Simulation summary

We ran B2GP-PLYP-D3(BJ)//ωB97X-D3(BJ) on the dissociative (e,2e) reaction of gas-phase WO2(NH2) leading to neutral WO(NH2) and the O⁺ ion (remark: not checked against measurements) and found that its thermochemical threshold energy at 0 K is 21.32 eV.